| crystal | symmetry | method | result |
|---|---|---|---|
| KNa₂CuF₆ | P2₁/c | r2SCAN | average QTAIM atomic volume of K 19.5 Å3; average QTAIM atomic volume of Na 8.6 Å3; average QTAIM atomic volume of Cu 7.0 Å3; average QTAIM atomic volume of F 15.4 Å3 |
| Tl₂PdI₂Cl₄ | C2/m | r2SCAN+rVV10 | average QTAIM atomic volume of Tl 32.4 Å3; average QTAIM atomic volume of Pd 15.2 Å3; average QTAIM atomic volume of I 39.0 Å3; average QTAIM atomic volume of Cl 27.0 Å3 |